Calculated properties

rhombohedral BTO (R3m), Pt atom occupying a Ba lattice site (Pt$_\text{Ba}$)
functional: DD-RSH-CAM
remark: this charge state isn't settled
distance between Pt and its nearest neighbor O in the +1 charge state: 1.92 Å
off-center distance of the Pt dopant, charge state +1: 1.42 Å
distance between Pt and its nearest neighbor O in the 0 charge state: 2.02 Å
off-center distance of the Pt dopant, charge state 0: 1.57 Å

wurtzite ZnO (P63mc), interstitial Pt
functional: DD-RSH-CAM
distance between Pt and its nearest neighbor O in the +1 charge state: 1.90 Å
distance between Pt and its nearest neighbor O in the 0 charge state: 1.99 Å

Aurivillius-phase SBT (Cmc2$_{1}$), Pt atom occupying a Sr lattice site (Pt$_\text{Sr}$)
functional: HSE
remark: this charge state isn't settled
distance between Pt and its nearest neighbor O in the +4 charge state: 1.97 Å
off-center distance of the Pt dopant, charge state +4: 1.01 Å

MgO$_{2}$Zn (Pmc2$_{1}$), Pt atom occupying a Mg lattice site (Pt$_\text{Mg}$), an ordered alloy
functional: HSE
distance between Pt and its nearest neighbor O in the +2 charge state: 1.99 Å
off-center distance of the Pt dopant, charge state +2: 0.35 Å
distance between Pt and its nearest neighbor O in the +1 charge state: 2.06 Å
off-center distance of the Pt dopant, charge state +1: 0.04 Å
distance between Pt and its nearest neighbor O in the 0 charge state: 2.03 Å
off-center distance of the Pt dopant, charge state 0: 0.42 Å